DFT results

Task: estimate the MACE-MPA-0+D3(BJ) (machine-learned potential) result for the potassium iridium oxide K4IrO4 (I4/m).
Answer: lowest optical-branch frequency at the BZ center (negative for an imaginary mode) 107.5 cm⁻¹

Task: estimate the PBE+D3(BJ) result for a sheet of lanthanum yttrium telluride LaYTe6 (Amm2) (1 ML).
Answer: electron work function 4.86 eV

Task: estimate the WC result for Au2PbP2 (Cmcm).
Answer: average DOS within approximately ±0.4 eV of the Fermi level 0.302 states/eV per atom

Task: estimate the SCAN result for a neutral Al vacancy (site 2 of 2) in LuGaAl2O6 (R3) (40-atom cell).
Answer: net spin magnetic moment per cell 3 μB and highest spin moment of any atom 0.407 μB

Q: What does SevenNet-0 (machine-learned potential) give for the neutral Bi vacancy in tetragonal Bi2Pd (27-atom supercell at -1.2% equibiaxial strain parallel to (001), Bi-rich growth conditions) (remark: doubtful: it includes the strain energy of another functional's geometry)?
A: The defect formation energy is -0.18 eV.

Q: What does DFT-r2SCAN give for the (11-20) facet of lead cadmium telluride PbCdTe2 (R-3m) (film thickness 4.4 Å) (remark: doubtful: it includes the strain energy of another functional's geometry)?
A: The surface energy per unit area is 0.15 J m-2.

Task: estimate the PBE+D3(BJ) result for Hg replacing In in indium gallium selenide InGa3Se4 (P2_1/m) (1 out of 4).
Answer: theoretical largest energy gap near the Fermi level 0.364 eV and theoretical occupied-unoccupied gap 0.000 eV

Q: What does HSE03 give for Ge3Si3N8 (R-3m)?
A: The theoretical bandgap energy is 2.65 eV.